Calculated properties

Crystal; System; Method; Bader charge of the Y atom [e]; Total Bader charge of the ligands [e]; Outward displacement of the Y atom [Å]; Length of the Y atom's shortest bond to the surface [Å]; Number of the Y atom's remaining bonds to the surface
YF₃ surface with (010) orientation; top Y atom (originally bonded to 8 F) carrying 2 Cl (the surface has 2 F fewer), in-plane supercell area: 1.66 nm2; r2SCAN+rVV10; 2.40; -1.50; 0.02; 2.21; 7